Simulation summary

Compound	Case	Theory	Remark	d(W–H) [Å]	d(W–O) [Å]	Minimum W–W bond length [Å]	Upper end of the W–W bond-length range [Å]
W(110)-(2×1) with 0.5 ML of O in threefold hollow sites	surface W atom (bonded to H, O and 10 W; 1.2 Å below the adsorbate-free surface's top heavy atom) beside the adsorbed product of the step SiH3(NiPr2) → SiH3* + NiPr2*, surface concentration Γ = 0.88 nm⁻²	r²SCAN+rVV10	the product may have lower forms	2.06	2.08	2.65	3.19